First-principles data

compound  space group  system  theory  remark  result  experiment
As2BaMgSr(100)  Cmc2_1, no. 36  9.0 Å thin film  vdW-DF-cx  -  computed smallest valence-to-conduction band gap at the same k-point 0.766 eV  -
GeTe(100)  P4/m, no. 83  11.1 Å thin film  AM05  -  E_vac − E_CBM 4.0 eV  GeTe (R3m): electron affinity = 4.2 eV (2e+20 carriers per cm³, from Al-Al2O3-GeTe junction, tunnelling)
BaPbZn  P6_3/mmc, no. 194  magnesium-on-zinc substitution (Mg_{Zn}), substituted fraction x = 1/8  hybrid DFT (HSE06)  doubtful: it includes the strain energy of another functional's geometry  substitution energy 0.0 eV  -
AlAuNb  P-6m2, no. 187  -  hybrid DFT (HSE06)  -  DOS within ~0.4 eV of E_F 0.443 states/eV per atom  -
AgIn2Ni2  -  (0001) thin film, ca. 10 Å thick, in the ordered crystal's own setting  DFT (r2SCAN)  -  computed E_g 0.0 eV  -
V5Ru2  C2/m  (001) surface, 13.1 Å film  BLYP  -  DOS within ~0.2 eV of E_F 0.914 states/eV per atom  -
CaGaRhSr  -  (11-20) thin film, ca. 11 Å thick, in the ordered crystal's own setting  hybrid DFT (HSE06)  doubtful: this k-mesh is coarse for a metal  WF 3.0 eV  -
Cr4AlTe8  F-43m  (001) surface, 11.1 Å film  DFT (r2SCAN)  -  average nearest-neighbor distance ⟨d_NN⟩ 2.655 Å; extent of the slab's atomic coordinates along the surface normal 8.830 Å; min. internuclear distance 2.599 Å  -